DFT results

| formula | space group | system | method | remark | result |
|---|---|---|---|---|---|
| the reaction Ni(cyclo[CCHCHCHCH])* → Ni* + cyclo[CCHCHCHCH]* on Ni/Si-terminated NiSi(010) (axes b < a < c) | - | - | harmonic transition-state theory on r²SCAN+rVV10//rev-vdW-DF2 | the same calculation in rev-vdW-DF2 missed its lab check on barriers; the saddle has no imaginary mode on a rigid slab | log10(k_f/s⁻¹) at 200 °C 7.7; log10(k_f/s⁻¹) at 300 °C 8.6; log10(k_f/s⁻¹) at 400 °C 9.2; log10 of the reverse reaction rate per site in s⁻¹ at unit coverages and 300 °C 6.9 |
| a free-standing (-111) film of 6 cation layers cut from monoclinic (P21/c) ZrO2 | - | bare, doped with 1 Sr for Zr and 1 O vacancy per 44 Å² cell, dopants in the middle layers | r²SCAN+rVV10 | not checked against measurements | average bond-vector distortion on doping, cation layer 1 from the surface, two-face average 0.07 Å; average bond-vector distortion on doping, cation layer 2 from the surface, two-face average 0.10 Å; average bond-vector distortion on doping, cation layer 3 from the surface, two-face average 0.35 Å |
| water-induced splitting of the Si–N linkage of Si(OH)3-NHSiH3 (a molecular model of silicon nitride) in aqueous media | - | model with 6 extra explicit waters, reacting associatively in pure water | r²SCAN-D4/SMD//B3LYP-D4 | this method missed its lab check; ωB97M-V's Si-N barriers are far below those from measured etch rates | Gibbs free energy of activation ΔG‡ at 25 °C for the greatest climb from the reactants or any previously reached minimum 59.8 kJ mol⁻¹; log10 of the reaction rate per bond in 1/s from the Eyring equation for pure water at 25 °C 2.3 |
| c-indium sesquioxide | - | C_O-Sn_In associate, charge 0, C1 symmetry, local vibrational mode: the only one | PBEsol at r²SCAN's lattice | its lab check passed, but had no case like this | wave number within the harmonic approximation 713 cm⁻¹ |
| amorphous Ga-Zn mixed oxide with a molar Ga-to-Zn ratio of 2:1 | - | O atom (bonded to 2 Ga and 2 Zn; to 2 Ga and 1 Zn without the defect; 2.60 Å from the defect) at an O vacancy holding one H (charge -1; as H on metal; the missing O was bonded to 2 Ga and 1 Zn; nearest metals Ga at 1.4 Å, Zn at 1.8 Å, Ga at 2.2 Å, Ga at 3.1 Å and Ga at 3.2 Å) | LAK on r²SCAN geometries | such values missed their lab check; a learned potential made the glass; metals trap two of the electrons | C_Q (e²qQ/h) of ¹⁷O 3.25 MHz |
| (111) facet of Y2O3 in the bixbyite structure, hydroxylated to 3.1 bridging OH per nm² | - | surface Y atom (bonded to 5 O, and to Cl of the adsorbate; 1.2 Å below the adsorbate-free surface's top heavy atom) beside reacted MoO2Cl2 (split into ClMoO2 (on O and Y) and Cl (on Y)), adsorption density 0.52 nm⁻² | HSE06 ΔSCF on r²SCAN+rVV10 geometries | its lab check passed, but had no case like this; other products may be lower; less sure for a transition metal in a compound | Y 3d5/2 binding energy shift relative to the substrate peak 0.16 eV |
| a-InGaZnO (In:Ga:Zn = 10:1:1) | - | O atom (bonded to 2 In and 1 Ga; 3.47 Å from the defect) at interstitial H (charge -1; as H on metal; nearest metals In at 1.8 Å, Zn at 2.7 Å, In at 2.9 Å, In at 3.3 Å and Ga at 3.3 Å) | LAK on r²SCAN geometries | such values missed their lab check; a learned potential made the glass; the structure isn't a minimum in HSE06; usually not the lowest form at this charge | C_Q (e²qQ/h) of ¹⁷O -4.68 MHz |
| niobium trialuminide | I4/mmm | vacancy-mediated Be diffusion, on the Al sublattice, in a pair with one Al vacancy | optB86b-vdW on r²SCAN geometries | not checked against measurements | solute–vacancy binding energy (positive = attractive) -0.09 eV |
| dititanium nitride | P42/mnm | (001) cleavage, anti-rutile-type structure, cut between atomic planes 1.51 Å apart, with Ti and N outermost on both sides | DFT (r2SCAN) | r2SCAN probably overstates the clean faces' magnetism | cohesive stress at a rigid separation of 1.4 Å 22.9 GPa; cohesive stress at a rigid separation of 1.9 Å 8.39 GPa; cohesive stress at a rigid separation of 2.6 Å 3.10 GPa; cohesive stress at a rigid separation of 3.6 Å 0.96 GPa |
| bare W(110) | - | C atom (in C8H10O2Ru; bonded to 3 C and Ru; one of 2 alike) of the adsorbed product of the step Ru(dmbd)(CO)3 → Ru(dmbd)(CO)2* + CO* (dmbd = 2,3-dimethylbutadiene), coverage 0.88 per nm² | r²SCAN ΔSCF on r²SCAN+rVV10 geometries | not checked against measurements; the product may have lower forms; a charge-transfer final state, so the main line may lie higher | core-level C 1s binding-energy shift (relative to C bonded to 3 C and Ru in gaseous Ru(dmbd)(CO)3, after adding the adsorbate-free surface's work function) -1.39 eV |
| reaction Sc(N(CH3)2)3(g) + SiH3CH3(g) → ScSi(s) + 3 CH3NCH2(g) + 5/2 H2(g) + CH4(g) | - | - | RPBE//rev-vdW-DF2 | this method missed its lab check, putting depositions too far uphill | electronic energy change of the reaction, ΔE 2.09 eV; Gibbs free energy of reaction at 200 °C and 1 bar partial pressure of each gas -1.11 eV; Gibbs free energy of reaction at 300 °C and 1 bar partial pressure of each gas -1.68 eV; Gibbs free energy of reaction at 400 °C and 1 bar partial pressure of each gas -2.26 eV |
| bare Si(100)-p(2×2) surface with asymmetric dimers | - | one impact of a neutral 25 eV Br atom, normal incidence, aimed 0.1 Å from the topmost Si atom, impact parameters 0.10 Å to top-layer Si and 1.82 Å to Si lying 1.4 Å below the top, slab temperature 0 K, at maximum force on the projectile | PBEsol on r²SCAN geometries | not checked against measurements; one trajectory, not a mean | PE vs. resting slab + distant projectile 4.05 eV |